Formula, Case, Theory, Remark, Result
a proton bound to O at the 180° domain wall on (100) in polar orthorhombic (Pca21) Hf0.5Zr0.5O2, "with the tetragonal pattern kept and the polar layers in register, cations ordered in planes that alternate along c, charge +1, defect at (0.25, 0.25, 0.25) of the non-polar parent's cell, 4-fold O site, one defect per 51 Å² of wall, wall moving with oxygen staying in its cation tetrahedron", r²SCAN+rVV10, "not checked against measurements; the proton changes its anion as the wall passes; the fixed cell favours places midway through a step; depends on the cell's width; a lower path may be missing; a well on the path isn't counted; uncorrected for its images' field, which can attract the wall; the defect changes its form as the wall passes", "activation energy of the single wall step that crosses the defect, taken in the easier direction 0.281 eV; Eb (wall step through the defect, harder direction) 0.340 eV"
substitutional Bi_Ba at the 180° domain boundary on (100) in tetragonal BaTiO3, "a and b constrained to SrTiO3 substrate values, total defect charge q = +1, defect at x, y, z = (0, 0, 0) in the non-polar parent phase cell, one per 65 Å² of wall area, no bowing or kinks during wall motion", PBEsol on r²SCAN+rVV10 geometries, "not checked against measurements; the defect partly reverses its neighbours; uncorrected for its images' field, which can attract the wall", "activation energy of the single wall step that crosses the defect, taken in the easier direction 0.150 eV; Eb (wall step through the defect, harder direction) 0.501 eV; highest overall energy barrier for domain-wall motion past the defect in the easier direction 0.510 eV; highest overall energy barrier for domain-wall motion past the defect in the harder direction 0.511 eV"
N in place of O at the 180° domain wall on (110) in polar orthorhombic (Pca21) Hf0.5Zr0.5O2, "with the tetragonal pattern reversed and the polar layers in register, cations ordered in planes that alternate along c, charge -1, defect at (0.25, 0.25, 0.25) of the non-polar parent's cell, 4-fold O site, one defect per 74 Å² of wall, wall moving with oxygen crossing the cation plane", r²SCAN on r²SCAN+rVV10 geometries, "not checked against measurements; depends on the cell's width; uncorrected for its images' field, which can attract the wall", "activation energy of the single wall step that crosses the defect, taken in the easier direction 0.130 eV; Eb (wall step through the defect, harder direction) 0.335 eV; highest overall energy barrier for domain-wall motion past the defect in the easier direction 0.420 eV; highest overall energy barrier for domain-wall motion past the defect in the harder direction 0.441 eV"
"Zr_Hf point defect in Pca21-Hf0.5Zr0.5O2, located at the 90° domain wall (head-to-tail configuration, wall plane (011))", "a twin that exchanges b and c, by the operation (a,c,b), cations ordered in planes that alternate along a, charge 0, defect at (0, 0, 0) of the non-polar parent's cell, one defect per 75 Å² of wall, wall moving with oxygen staying in its cation tetrahedron", LDA on r²SCAN+rVV10 geometries, not checked against measurements, "activation energy of the single wall step that crosses the defect, taken in the easier direction 0.080 eV; Eb (wall step through the defect, harder direction) 0.092 eV; highest overall energy barrier for domain-wall motion past the defect in the easier direction 0.098 eV; highest overall energy barrier for domain-wall motion past the defect in the harder direction 0.102 eV; pristine-wall migration barrier for the same area of wall 0.088 eV"
Y-doped 180° (100) domain wall (Y on the Hf site) in the polar orthorhombic Pca2_1 phase of HfO2, "no sign change of the tetragonal X2⁻ mode, polar layers in register, net charge -1, defect at fractional position (0.5, 0, 0.5) of the nonpolar parent, wall area 51 Å² per defect, wall migration by the shift-inside path (O stays in its cation tetrahedron)", PBEsol on r²SCAN+rVV10 geometries, "not checked against measurements; the fixed cell favours places midway through a step; depends on the cell's width; uncorrected for its images' field, which can attract the wall", "activation energy of the single wall step that crosses the defect, taken in the easier direction 0.249 eV; Eb (wall step through the defect, harder direction) 0.251 eV; highest overall energy barrier for domain-wall motion past the defect in the easier direction 0.357 eV; highest overall energy barrier for domain-wall motion past the defect in the harder direction 0.359 eV"
protonic defect (H⁺ bound to O) at the 180° domain wall parallel to (21-30) in wurtzite ZnO, "kinked IDB*, kink spacing 2½ cells, migrating by kink motion, charge state +1, one defect per 89 Å² of wall", LDA on r²SCAN+rVV10 geometries, "not checked against measurements; the defect partly reverses its neighbours; uncorrected for its images' field, which can attract the wall", "activation energy of the single wall step that crosses the defect, taken in the easier direction 0.620 eV; Eb (wall step through the defect, harder direction) 0.621 eV; highest overall energy barrier for domain-wall motion past the defect in the easier direction 0.927 eV; highest overall energy barrier for domain-wall motion past the defect in the harder direction 0.966 eV"
wz-AlN with V_N at the 180° DW on (10-10), "IDB* in the zigzag orientation, +4% equibiaxial strain transverse to the polarization, +1 charge state, 94 Å² of boundary per defect, propagation restricted to a planar wall", PBEsol on r²SCAN+rVV10 geometries, "not checked against measurements; uncorrected for its images' field, which can attract the wall", "activation energy of the single wall step that crosses the defect, taken in the easier direction 1.527 eV; Eb (wall step through the defect, harder direction) 1.673 eV; highest overall energy barrier for domain-wall motion past the defect in the easier direction 1.903 eV; highest overall energy barrier for domain-wall motion past the defect in the harder direction 1.917 eV"
substitutional Ca on the Al site at the 180° domain wall lying in the (10-10) plane of wurtzite AlN, "inversion domain boundary of zigzag IDB* type, charge state -1, wall area per defect 93 Å², wall advancing as a flat plane", LDA on r²SCAN+rVV10 geometries, "not checked against measurements; uncorrected for its images' field, which can attract the wall", "activation energy of the single wall step that crosses the defect, taken in the easier direction 3.000 eV; Eb (wall step through the defect, harder direction) 3.317 eV; highest overall energy barrier for domain-wall motion past the defect in the easier direction 3.271 eV; highest overall energy barrier for domain-wall motion past the defect in the harder direction 3.317 eV"
V_O point defect at the 180° DW on (010) in o-HfO2 (Pca2_1), "DW type: locally Pbca with tetragonal pattern inverted and no polar-layer offset, charge: 0, defect position in nonpolar parent cell: (0.25, 0.75, 0.25), site: 3-fold O, DW area per defect: 53 Å², DW motion: O through the cation plane", LDA on r²SCAN+rVV10 geometries, not checked against measurements, "activation energy of the single wall step that crosses the defect, taken in the easier direction 0.729 eV; Eb (wall step through the defect, harder direction) 0.791 eV; highest overall energy barrier for domain-wall motion past the defect in the easier direction 0.884 eV; highest overall energy barrier for domain-wall motion past the defect in the harder direction 0.899 eV; pristine-wall migration barrier for the same area of wall 0.840 eV"
substitutional In on the Al site at the 180° domain wall lying in the (11-20) plane of wurtzite AlN, "(11-20) armchair IDB, defect in the 0 charge state, 107 Å² of wall per defect, wall constrained to stay flat while moving", HSE06 on r²SCAN+rVV10 geometries, not checked against measurements, "activation energy of the single wall step that crosses the defect, taken in the easier direction 1.988 eV; Eb (wall step through the defect, harder direction) 1.988 eV; highest overall energy barrier for domain-wall motion past the defect in the easier direction 2.227 eV; highest overall energy barrier for domain-wall motion past the defect in the harder direction 2.227 eV; pristine-wall migration barrier for the same area of wall 2.017 eV"
substitutional P on the N site at the 180° domain wall lying in the (11-20) plane of wurtzite AlN, "(11-20) armchair IDB, defect in the 0 charge state, 107 Å² of wall per defect, wall constrained to stay flat while moving", r²SCAN on r²SCAN+rVV10 geometries, not checked against measurements, "activation energy of the single wall step that crosses the defect, taken in the easier direction 1.850 eV; Eb (wall step through the defect, harder direction) 1.850 eV; highest overall energy barrier for domain-wall motion past the defect in the easier direction 2.248 eV; highest overall energy barrier for domain-wall motion past the defect in the harder direction 2.248 eV; pristine-wall migration barrier for the same area of wall 2.048 eV"
substitutional Mg on the Al site at the 180° domain wall lying in the (21-30) plane of wurtzite AlN, "wall: IDB*, kink spacing: 2½ cells, step: motion of these kinks, biaxial strain normal to polar axis: -2%, defect charge: -1, wall area per defect: 81 Å²", HSE06 on r²SCAN+rVV10 geometries, "not checked against measurements; uncorrected for its images' field, which can attract the wall", "activation energy of the single wall step that crosses the defect, taken in the easier direction 1.129 eV; Eb (wall step through the defect, harder direction) 1.139 eV; highest overall energy barrier for domain-wall motion past the defect in the easier direction 1.412 eV; highest overall energy barrier for domain-wall motion past the defect in the harder direction 1.446 eV"
Si in place of Al at the 180° domain wall on (10-10) in wurtzite AlN, "the zigzag inversion boundary IDB*, at +4% biaxial strain across the polar axis, charge +1, one defect per 94 Å² of wall, wall moving held flat", HSE06 on r²SCAN+rVV10 geometries, "not checked against measurements; uncorrected for its images' field, which can attract the wall", "activation energy of the single wall step that crosses the defect, taken in the easier direction 2.487 eV; Eb (wall step through the defect, harder direction) 2.637 eV; highest overall energy barrier for domain-wall motion past the defect in the easier direction 2.573 eV; highest overall energy barrier for domain-wall motion past the defect in the harder direction 2.637 eV"
F in place of O at the 180° domain wall on (010) in polar orthorhombic (Pca21) Hf0.5Zr0.5O2, "with the tetragonal pattern reversed and the polar layers in register, which is locally Pbca, cations ordered in planes that alternate along c, charge +1, defect at (0.25, 0.75, 0.25) of the non-polar parent's cell, 3-fold O site, one defect per 53 Å² of wall, wall moving with oxygen crossing the cation plane", r²SCAN+rVV10, "not checked against measurements; uncorrected for its images' field, which can attract the wall", "activation energy of the single wall step that crosses the defect, taken in the easier direction 0.774 eV; Eb (wall step through the defect, harder direction) 0.845 eV; highest overall energy barrier for domain-wall motion past the defect in the easier direction 0.848 eV; highest overall energy barrier for domain-wall motion past the defect in the harder direction 0.852 eV"
proton bound to O at the 180° domain wall on (100) in tetragonal PbTiO3, "a and b constrained to SrTiO3 substrate values, total defect charge q = +1, defect at x, y, z = (0.5, 0.5, 0) in the non-polar parent phase cell, one per 65 Å² of wall area, no bowing or kinks during wall motion", r²SCAN+rVV10, "not checked against measurements; the path didn't fully converge; the true top may be higher; uncorrected for its images' field, which can attract the wall", "activation energy of the single wall step that crosses the defect, taken in the easier direction 0.162 eV; Eb (wall step through the defect, harder direction) 0.162 eV; highest overall energy barrier for domain-wall motion past the defect in the easier direction 0.487 eV; highest overall energy barrier for domain-wall motion past the defect in the harder direction 0.488 eV"
Sc in place of Al at the 180° domain wall on (21-30) in wurtzite AlN, "an IDB* with a kink every 2½ cells, whose step moves those kinks, charge 0, one defect per 123 Å² of wall", r²SCAN on r²SCAN+rVV10 geometries, not checked against measurements, "activation energy of the single wall step that crosses the defect, taken in the easier direction 1.293 eV; Eb (wall step through the defect, harder direction) 1.302 eV; highest overall energy barrier for domain-wall motion past the defect in the easier direction 1.619 eV; highest overall energy barrier for domain-wall motion past the defect in the harder direction 1.678 eV; pristine-wall migration barrier for the same area of wall 1.519 eV"